ordered PbS0.8Se0.2 [I4/m], (100) slab, 9.4 Å thick layer
functional: HSE12
computed smallest valence-to-conduction band gap at the same k-point: 1.986 eV

Ta2MoCo intermetallic [P4/mmm], (110) slab, 4.5 Å thick layer
functional: GGA-PBEsol
electron work function: 4.50 eV

ScZrRuIn intermetallic [P4mm], Ti_Sc, 1 out of 8
functional: BEEF-vdW
remark: doubtful: it includes the strain energy of another functional's geometry
substitution energy: 0.66 eV

NaPSe3 [P-1], V_Se^{0} (site 1 of 3), vs. pure elements, 30 atoms/cell
functional: HSE06
remark: doubtful: it includes the strain energy of another functional's geometry
E_form: 0.97 eV

Hf3Pd5 [P4/mmm], (110) surface, 12.0 Å film
functional: r²SCAN
electron work function: 4.17 eV

LuPb2 intermetallic [I4/mmm], (101) slab, 10.9 Å thick layer
functional: r²SCAN
electron work function: 3.76 eV

Ag2CuSbSe4 [I-42m], Mg_Ag, 1 out of 8
functional: AM05
remark: doubtful: it includes the strain energy of another functional's geometry
substitution energy: -2.00 eV

calcium aluminum nitride (Ca4Al2N), (110) film, slab thickness of about 8 Å, indexed in the ordered cell, Ca atoms nearest the surface replaced with Sr
functional: r²SCAN
computed band gap Eg: 0.00 eV

ordered In0.5Ga0.5As [I-42m], As_Ga^{0} (site 1 of 2), supercell size: 32 atoms
functional: r²SCAN
average outward relaxation of the first-neighbor shell around the defect: 0.129 angstrom
largest host-atom relaxation distance: 0.149 angstrom

strontium tin fluoride (SrSnF6) [Fm-3m], (001) slab, 13.1 Å thick layer
functional: HISS+SOC
conduction band minimum below the vacuum level: 2.86 eV

Y3CuAg2Al3 intermetallic [P-62m]
functional: PET-MAD-S 1.6 (machine-learned potential)
V/N: 20.7 Å3/atom

KRh2P2 [I4/mmm], (100) surface, 5.8 Å film
functional: HSE06
remark: doubtful: it includes the strain energy of another functional's geometry
surface energy σ: 1.11 J/m2

Y4ZnC2Bi [P-6m2]
functional: r²SCAN
lattice parameter along the a axis: 3.676 angstrom
unit cell dimension c: 14.98 angstrom
volumetric mass density: 6.193 g/cm³
⟨dNN⟩: 2.675 angstrom
minimum nearest-neighbour distance: 2.473 angstrom

Ta6Nb intermetallic, (100) film, ~10 Å thick ({210} of the parent cubic lattice)
functional: mBEEF
near-Fermi-level density of states (DOS, window half-width ≈ 0.2 eV): 1.244 states/eV per atom

sodalite-type tetracalcium trialuminate, Sb_Ca, 1 out of 8
functional: r²SCAN+D3(BJ)-ATM
substitution energy: 6.75 eV

zirconium nickel phosphide (ZrNi4P2) [P42/mnm]
functional: MGGAC
remark: doubtful: the average over energy may be far from the value at the Fermi level itself, and can even change the other way
near-Fermi-level density of states (DOS, window half-width ≈ 0.4 eV): 0.689 states/eV per atom

copper molybdate-III, (100) slab, 9.3 Å thick layer
functional: r²SCAN
remark: not the ground state
IP: 5.33 eV

fluorite protactinium dioxide
functional: GGA-PBEsol
near-Fermi-level density of states (DOS, window half-width ≈ 0.2 eV): 0.925 states/eV per atom
mean Fermi velocity ⟨vF⟩: 1.960 10⁵ m/s

InGa5PSb5 [P3m1], In_Ga^{0} (site 3 of 5), vs. pure elements, 36 atoms/cell
functional: r²SCAN
E_form: 0.25 eV

LaIrGe2Si [I4mm], (100) slab, 6.6 Å thick layer
functional: HSE06
computed band gap Eg: 0.00 eV

rubidium cobalt nickel sulfide (Rb2Co2NiS4) [Fmmm], (110) slab, 7.3 Å thick layer
functional: vdW-DF2
electron work function: 4.11 eV

Mg2ZnSSe2 [Cmc21], (100) slab, 12.3 Å thick layer
functional: HSE06
computed band gap Eg: 3.63 eV

Sr2Ca2MgIn3 intermetallic [R3m]
functional: r²SCAN
near-Fermi-level density of states (DOS, window half-width ≈ 0.4 eV): 0.512 states/eV per atom
arithmetic mean of the Voigt and Reuss shear moduli: 20.00 GPa
modulus of elasticity (Hill average): 49.50 GPa
enthalpy of mixing ΔH_mix from the R-3m end members Sr4MgIn3 and Ca4MgIn3: 8.737 meV per atom
VRH Poisson's ratio: 0.238
aggregate compressional wave velocity VP: 3.747 km/s

sodium gold selenide (NaAuSe2) [P21/c], (010) slab, 8.4 Å thick layer
functional: GGA-PBEsol
IP: 4.75 eV

Mg3Sc4Cu intermetallic [P4/mmm], V_Mg^{0} (12-fold site), supercell size: 32 atoms
functional: r²SCAN
average outward relaxation of the first-neighbor shell around the defect: -0.070 angstrom
largest host-atom relaxation distance: 0.123 angstrom

cesium magnesium bromide [P63/mmc], (10-10) slab, 19.6 Å thick layer
functional: GGA-PBEsol
conduction band minimum below the vacuum level: 1.62 eV

Ti6V7 intermetallic [R-3m], Va_Ti^{0} (15-fold site), supercell of 52 atoms, under vanadium-rich conditions
functional: r²SCAN+D3(BJ)
E_form: 3.74 eV

ordered In0.8Ga0.2Te0.6Se0.4 [C2/m]
functional: LDA
near-Fermi-level density of states (DOS, window half-width ≈ 0.4 eV): 0.446 states/eV per atom

Ti4NiCu intermetallic [P4/mmm], Zn_Ni, 1 out of 4
functional: MS-PBEl
near-Fermi-level density of states (DOS, window half-width ≈ 0.4 eV): 0.750 states/eV per atom

Co2AgAl intermetallic [P-6m2]
functional: r²SCAN
V/N: 13.3 Å3/atom

FePd4 intermetallic [I4/m], (110) slab, 12.9 Å thick layer
functional: optPBE-vdW
net magnetic moment μ: 0.90 μB/atom

Ir2Rh3NiPt [P-1]
functional: r²SCAN
mean separation ⟨d⟩ between nickel and its 12 closest neighbors: 2.671 angstrom